Computed values

r²SCAN shifted to the HSE06 gap gives BaPb2Ti2O7 [R32] a refractive index at long wavelengths of 1.98, an electronic permittivity of 3.91, a refractive index at 589 nm of 2.04, a birefringence at long wavelengths of 0.106, a birefringence at 589 nm of 0.120 and a Abbe number of 23.
r²SCAN+rVV10 shifted to the HSE06 gap predicts that C$_{17}$H$_{17}$BrO$_5$ [P2$_1$] has a refractive index at long wavelengths of 1.73, an electronic permittivity of 3.00, a refractive index at 589 nm of 1.77, a birefringence at long wavelengths of 0.255, a birefringence at 589 nm of 0.288 and a Abbe number of 27.
r²SCAN shifted to the HSE06 gap+SOC predicts that RbMgBi [P4/nmm] has a refractive index at long wavelengths of 3.07, an electronic permittivity of 9.42, a refractive index at 589 nm of 3.47, a birefringence at long wavelengths of 0.214, a birefringence at 589 nm of 0.136 and an onset of direct absorption at 1 per μm of 0.65 eV.
r²SCAN shifted to the HSE06 gap gives As$_6$O$_{13}$ [P2$_1$/m] a refractive index at long wavelengths of 2.08, an electronic permittivity of 4.34, a refractive index at 589 nm of 2.14, a birefringence at long wavelengths of 0.053, a birefringence at 589 nm of 0.058 and a Abbe number of 27.
r²SCAN+rVV10 shifted to the HSE06 gap gives CsSnIF2 [Pm] a refractive index at long wavelengths of 1.86, an electronic permittivity of 3.46, a refractive index at 589 nm of 1.94, a birefringence at long wavelengths of 0.361, a birefringence at 589 nm of 0.478 and a Abbe number of 13.
r²SCAN shifted to the HSE06 gap gives Pu$_2$BaRb$_3$O$_9$ [Cm] a refractive index at long wavelengths of 2.08, an electronic permittivity of 4.34, a refractive index at 589 nm of 2.20, a birefringence at long wavelengths of 0.063, a birefringence at 589 nm of 0.080 and an onset of direct absorption at 1 per μm of 2.48 eV.
r²SCAN+rVV10 shifted to the HSE06 gap gives Na$_2$Mg(H$_2$P$_2$O$_7$)$_2$·4H$_2$O [P2$_1$/m] a refractive index at long wavelengths of 1.50, an electronic permittivity of 2.24, a refractive index at 589 nm of 1.51, a birefringence at long wavelengths of 0.040, a birefringence at 589 nm of 0.041 and a Abbe number of 89.
r²SCAN+U+rVV10 shifted to the HSE06 gap predicts that VRb$_3$Cs$_3$Br$_8$ [R-3m] has a refractive index at long wavelengths of 1.61, an electronic permittivity of 2.60, a refractive index at 589 nm of 1.64, a birefringence at long wavelengths of 0.007, a birefringence at 589 nm of 0.008 and a Abbe number of 36.
r²SCAN+rVV10 shifted to the HSE06 gap predicts that BiAgSBr$_2$ [Cmcm] has a refractive index at long wavelengths of 2.73, an electronic permittivity of 7.44, a refractive index at 589 nm of 3.06, a birefringence at long wavelengths of 0.117, a birefringence at 589 nm of 0.163 and an onset of direct absorption at 1 per μm of 1.99 eV.
As measured, Pb0.5Sr0.5TiO3 (alloy) has a refractive index of 2.27 (film, at 532 nm). r²SCAN shifted to the HSE06 gap predicts that Ti$_2$PbSrO$_6$ [Amm2] has a refractive index at long wavelengths of 2.32, an electronic permittivity of 5.36, a refractive index at 589 nm of 2.40, a birefringence at long wavelengths of 0.022, a birefringence at 589 nm of 0.037 and a Abbe number of 20.
r²SCAN+rVV10 shifted to the HSE06 gap predicts that Np$_3$PbK$_2$S$_8$ [R3m] has a refractive index at long wavelengths of 2.27, an electronic permittivity of 5.17, a refractive index at 589 nm of 2.49, a birefringence at long wavelengths of 0.198, a birefringence at 589 nm of 0.272 and an onset of direct absorption at 1 per μm of 2.30 eV.
r²SCAN+rVV10 shifted to the HSE06 gap gives SnCu$_2$RbCl$_8$ [P-1] a refractive index at long wavelengths of 2.04, an electronic permittivity of 4.18, a refractive index at 589 nm of 1.75, a birefringence at long wavelengths of 0.463, a birefringence at 589 nm of 0.217 and an onset of direct absorption at 1 per μm of 1.07 eV.